Calculated properties

| Formula | System | Functional | Length of the new F-Co bond in the product [Å] | Length of the new S-O bond in the product [Å] |
|---|---|---|---|---|
| unpassivated CoO(100) surface | ligand transfer O* + SF4 → O-SF3* + F*, which hands F to a top Co atom (originally bonded to 5 O), surface area of 1.42 nm² per cell | r2SCAN+rVV10 | 1.83 | 1.52 |